Calculated properties

formula & symmetry & case & theory & remark & result \\
\hline
interstitial H in amorphous In-Ga-Zn oxide (In:Ga:Zn = 3:1:2) & - & 168-atom sample no. 3 & r2SCAN + transition-state theory & a learned potential made the glass; the activation energy is too high, to judge by measurements; corrected for the glass's own relaxation & E$_a$ of defect diffusion in charge state +1, 100–400 °C 1.06 eV; log10 of the diffusion pre-exponential factor D$_0$ in cm²/s, charge state +1, 100 to 400 °C -2.5 \\
RuTi & Pm-3m & Rh migration by the vacancy mechanism, on Ru's site, paired with a vacancy of Ru & r2SCAN & - & Bader charge on Rh at the saddle point -1.58 e; local magnetic moment on Rh in the transition state 0 Bohr magnetons; saddle-point relaxation volume 1.8 Å^3; closest Rh-Ti contact in the saddle-point configuration 2.64 Å; closest Rh-Ru contact in the saddle-point configuration 3.03 Å \\
an O vacancy with added 2 F near the interface of amorphous HfO2 on amorphous SiO2 (model 2) & - & 1.0 Å into the amorphous HfO2 from interface 1 & r2SCAN & one site in one model; a lower structure may be missing; not checked against measurements & passivation reaction energy at the midgap Fermi level of amorphous HfO$_2$, chemical potential set by F$_2$ molecules (negative if exothermic) -9.59 eV; passivation reaction energy using 2 HF as the source and giving off H$_2$ (negative for exothermic), with E$_F$ at mid-gap of amorphous HfO$_2$ -3.96 eV \\
amorphous In-Ga-Zn oxide (In:Ga:Zn = 1:4:1) & - & O atom (of those within 4 Å) whose 1s level changes most at an O vacancy holding one H (charge -1; with two electrons trapped on metals) & r2SCAN & such values missed their lab check; a learned potential made the glass; some sites may ionize in a larger cell; some sites include a lasting rearrangement of the glass; most sites are probably less stable than at charge +1 & average absolute ¹⁷O quadrupole coupling constant C_Q for the 6 sites where O is bonded to 1 In and 2 Ga 4.49 MHz \\
bixbyite In$_2$O$_3$ & - & Pd-on-In substitution, charge 0, spin 1/2, on the In site with 6 O at a mean 2.18 Å, about Ci symmetry, nucleus: In with 6 O at 2.14 to 2.24 Å, 3.35 Å from the atom with the most spin, mean of 2 alike, the lower in axial coupling's size of 2 such & HSE06 & - & indium-115 quadrupole coupling constant eQV_zz/h 148 MHz; nuclear quadrupole coupling asymmetry η 0.86; atomic spin population (Voronoi partitioning) -0.001 electrons; local s-channel spin population (PAW-sphere projection) -0.001 electrons \\
Al-on-Si substitution at the coincidence heterointerface of Pnma NiSi(010) and WC-prototype TaN(0001) with Ta termination & - & solute coverage 1 atom per 1.42 nm², 5:19 coincidence cell, 7.4° rotation, TaN strained 3.5% and -3% & RPBE & the same calculation in r2SCAN missed its lab check; an idealized interface, with no sites tried inside the TaN; the conductor would break within itself first & Rice-Wang ΔW$_{sep}$ per solute, solute retained on the cleaved NiSi surface (< 0 embrittling) -0.34 eV \\
BPSG oxide with atomic ratios B/Si = 3/14 and P/Si = 2/14 (simulation cell Si$_{28}$B$_6$P$_4$O$_{75}$) & - & reaction Si-O + HBr → Si-Br + H-O of one molecule with one Si-O bond, precursor state, intact molecule beside a representative 1.61 Å bond in a 150° Si–O–Si bridge, target Si bound to 4 O, departing O to 2 Si & r2SCAN+rVV10 & the glass is a bond-switching model & net atomic charge on the attacked Si (Bader) 3.27 e; partial charge (Bader) on the leaving O -1.63 e; Bader effective charge of the Br atom originating from the molecule -0.17 e; net Bader charge on the transferring H 0.18 e \\
initially bare Al(110), then modified (added Cl: 6.7 per nm²) & - & recoil ejection of Cl from the surface, kick along the outward normal to the Cl atom, which has 1 Cl-Al bond to the surface and is outermost, 0.90 nm² cell at 0 K & r2SCAN molecular dynamics & this method missed its lab check on differences between elements' cohesive energies; the fragment may still share charge with the slab where its flight was stopped; from the kinematics of one elastic head-on hit from behind, so not a sputtering threshold & min. He ion impact energy for threshold recoil 13.1 eV; min. Ne ion impact energy for threshold recoil 5.18 eV; min. Ar ion impact energy for threshold recoil 4.80 eV; min. Kr ion impact energy for threshold recoil 5.73 eV; min. Xe ion impact energy for threshold recoil 7.15 eV; incident e⁻ energy at the onset of ejection by direct momentum transfer 72.2 keV \\